Simulation summary

Formula & Symmetry & Method & Result \\
\hline
orthorhombic Y2ZrNiCu2Al3 & Amm2, No. 38 & r²SCAN & stiffness coefficient c44 52.4 GPa; stiffness coefficient c55 63.4 GPa; stiffness coefficient c66 80.3 GPa \\
ScMg2Pd2Zn2 & C2/m & r²SCAN & stiffness coefficient c11 161 GPa; stiffness coefficient c12 66.0 GPa; stiffness coefficient c13 42.8 GPa; stiffness coefficient c22 162 GPa; stiffness coefficient c23 43.7 GPa; stiffness coefficient c33 154 GPa \\
SrCa2Pd & Cmcm & r²SCAN & stiffness coefficient c44 10.4 GPa; stiffness coefficient c55 18.9 GPa; stiffness coefficient c66 17.4 GPa \\
monoclinic C10H8CoN14 & C2/c, No. 15 & r2SCAN+rVV10 & stiffness coefficient c11 23.6 GPa; stiffness coefficient c12 17.6 GPa; stiffness coefficient c13 20.5 GPa; stiffness coefficient c22 55.5 GPa; stiffness coefficient c23 25.0 GPa; stiffness coefficient c33 29.9 GPa \\